Computed values

| crystal | system | theory | remark | transition level above valence band of amorphous InGaZnO4 (+1/0) [eV] |
|---|---|---|---|---|
| Mg on Ga's site with added H near the interface of amorphous SiO2 on amorphous InGaZnO4 | 2.7 Å into the amorphous InGaZnO4 from interface 1 | TASK | one site in one model; one charge is only metastable; the glass itself may hold the carrier; the same calculation in HSE06 missed its lab check | -0.48 |
| Ti on Al's site near the interface of amorphous Al2O3 on amorphous InGaZnO4 | 1.3 Å into the amorphous Al2O3 from interface 1 | HSE06 | one site in one model; one charge is only metastable; this method missed its lab check | 3.10 |